crystal & space group & system & functional & density of states within about 0.4 eV of the Fermi level [states/eV per atom] \\
\hline
RhCaAsF & P4/nmm & neutral missing As atom, 32-atom cell & DFT-r2SCAN & 0.299 \\